Calculated properties

CaSnGe3O9 in C2; HSE06; excess enthalpy over a mechanical mixture of C2 CaGe₄O₉ and C2 CaSn₄O₉ -42.95 meV/atom